First-principles data

r2SCAN+rVV10 run on V2Se (space group P4/nmm) finished: magnetic moment = 0.0 μB per atom
r2SCAN+rVV10 with HSE06 band edges run on KLaS2 (space group R-3m), interstitial K, in the growth that favours it most finished: formation energy with Fermi level in mid gap = 0.27 eV